Calculations on ordered FeS0.5Se0.5 (P4/nmm) ((001) plane strained biaxially by +3%, remaining dimensions unchanged) with rev-vdW-DF2 (remark: doubtful) yield a density of states N(E) averaged over approximately EF ± 0.2 eV of 0.629 states/eV per atom, a strain energy Es of 18.74 meV/atom and an average in-plane stress (tensile positive) of 5.626 GPa.
Calculations on NbTa2N3 (P-6) (+2% biaxial strain parallel to (10-10)) with revTPSS (remark: doubtful: the average over energy may be far from the value at the Fermi level itself, and can even change the other way) yield a density of states N(E) averaged over approximately EF ± 0.2 eV of 0.112 states/eV per atom.
With r²SCAN, we obtain for hexagonal MnNiGe (P63/mmc) (-3% biaxial strain in the (0001) plane) a density of states N(E) averaged over approximately EF ± 0.2 eV of 0.598 states/eV per atom, a spin polarisation of the electronic states near the Fermi level of -52.62 % and a largest local spin magnetic moment μ_spin of 3.548 μB.
Calculations on Ni5Pt (P-3m1) with r²SCAN yield a density of states N(E) averaged over approximately EF ± 0.2 eV of 1.059 states/eV per atom, a spin polarisation of the electronic states near the Fermi level of -72.36 % and a largest local spin magnetic moment μ_spin of 0.815 μB.
With optB88-vdW, we obtain for delta′-NbN (P6_3/mmc) a density of states N(E) averaged over approximately EF ± 0.2 eV of 0.202 states/eV per atom and a Fermi velocity averaged over the Fermi surface of 4.474 10⁵ m/s.
With DFT-LDA, we obtain for SbVS4 (P-6m2) (lattice fixed to that of SbVSe4) a density of states N(E) averaged over approximately EF ± 0.2 eV of 0.648 states/eV per atom, a spin polarisation of the electronic states near the Fermi level of -33.30 % and a largest local spin magnetic moment μ_spin of 0.665 μB.
Calculations on GeIn2Te4 (R-3m) with GGA-PBEsol yield a density of states N(E) averaged over approximately EF ± 0.2 eV of 0.542 states/eV per atom.
Calculations on NbHf4N5 (R-3m) with GGA-PBE yield a density of states N(E) averaged over approximately EF ± 0.2 eV of 0.322 states/eV per atom.